| formula | system | method | remark | elastic constant C$_{11}$ [GPa] | elastic constant C$_{12}$ [GPa] | elastic constant C$_{13}$ [GPa] | elastic constant C$_{33}$ [GPa] | elastic constant C$_{44}$ [GPa] |
|---|---|---|---|---|---|---|---|---|
| strontium- and zirconium-codoped wurtzite AlN, with 12.5% and 12.5% of cation sites occupied, respectively | fully relaxed, single Al$_{36}$Sr$_6$Zr$_6$N$_{48}$ SQS, single domain | hybrid DFT (HSE06) | not checked against measurements | 278 | 125 | 108 | 255 | 81 |